SiZnZr (P-6m2, #187); LDA; ΔHf -0.6 eV atom⁻¹
CoIn4NiY2 (Amm2, #38); SOGGA11; ΔHf -0.5 eV atom⁻¹
Hf3InN (Pm-3m, #221); r²SCAN; ΔHf -0.8 eV atom⁻¹
C2Nb4SZn (P-6m2, #187); GGA-PBEsol; ΔHf -0.7 eV atom⁻¹
AlBiInP (P2221, #17); GGA-PBEsol; ΔHf -0.1 eV atom⁻¹
LaNNiSi (P4/nmm, #129); MS-PBEl (remark: doubtful: it includes the strain energy of another functional's geometry); ΔHf -1.0 eV atom⁻¹
InAlB2N4 (Pm); SevenNet-0 (machine-learned potential); ΔHf -0.6 eV atom⁻¹
lithium aluminum selenide (P-3m1, #164); GGA-PBEsol; ΔHf -1.0 eV atom⁻¹
AuB2Nb2 (Cmmm, #65); LDA (remark: doubtful: it includes the strain energy of another functional's geometry); ΔHf -0.6 eV atom⁻¹
AlIr2MnY (I-4m2, #119); AM05 (remark: not the ground state); ΔHf -0.5 eV atom⁻¹
CsH6InRu (P312, #149); GGA-PBEsol; ΔHf -0.2 eV atom⁻¹
Cl6Na2PbSn (R3, #146); vdW-DF2; ΔHf -1.7 eV atom⁻¹
In4N3P (Cm); PET-OMAD-S (machine-learned potential); ΔHf 0.1 eV atom⁻¹
Mo3NbTaTi (Cmm2, #35); vdW-DF3-opt2; ΔHf -0.1 eV atom⁻¹
La2NiSn (R3m, #160); HSE; ΔHf -0.5 eV atom⁻¹
MgNi2Ti (Fm-3m, #225); LDA; ΔHf -0.3 eV atom⁻¹
MgOSc2 (R-3m, #166); optB86b-vdW; ΔHf -1.6 eV atom⁻¹
Ca3Cd2Al (P4/mmm); SCAN (remark: doubtful: it includes the strain energy of another functional's geometry); ΔHf -0.4 eV atom⁻¹
CMgNi2Ru (P4/mmm, #123); PET-OMat-S (machine-learned potential); ΔHf -0.1 eV atom⁻¹
Al3InAsSb3 (Cm); PET-OMat-S (machine-learned potential); ΔHf -0.2 eV atom⁻¹
wurtzite BP (P63mc); GGA-PBEsol; ΔHf -0.4 eV atom⁻¹; vs expt.: BP (cubic, F-43m): formation enthalpy -29 kcal/mol (295 K, from violet phosphorus)
Ge2Pb3S3Se2 (R3m, #160); GGA-PBEsol; ΔHf -0.4 eV atom⁻¹
gamma′-Ni3Ti; RPA@PBEsol (remark: doubtful: it includes the strain energy of another functional's geometry); ΔHf -0.4 eV atom⁻¹; vs expt.: Ni3Ti (hexagonal, P63/mmc): formation enthalpy -139.3 kJ/mol, or -0.3609 eV/atom (298 K)
BC4Ga3K4 (Imm2, #44); SevenNet-l3i5 (machine-learned potential) (remark: doubtful: it relaxed to a cell whose proportions differ from the given one's by over 8%); ΔHf 0.5 eV atom⁻¹
Ge6SiSn (P3m1, #156); r2SCAN-L; ΔHf 0.1 eV atom⁻¹
I6MgRbSb (P312, #149); HSE; ΔHf -1.0 eV atom⁻¹
Au3CuF8 (C2/m, #12); r2SCAN+rVV10; ΔHf -1.2 eV atom⁻¹
AgAu3Ni2 (P4/mmm, #123); r²SCAN; ΔHf 0.1 eV atom⁻¹
HfNb2S8Sn (P2/m, #10); rVV10; ΔHf -1.1 eV atom⁻¹
Ag4CaPd (F-43m, #216); GGA-PBEsol; ΔHf -0.2 eV atom⁻¹
ZrTiZn4 (F-43m); BEEF-vdW; ΔHf -0.2 eV atom⁻¹
O7Sc2Sr3 (I4/mmm, #139); optPBE-vdW; ΔHf -3.1 eV atom⁻¹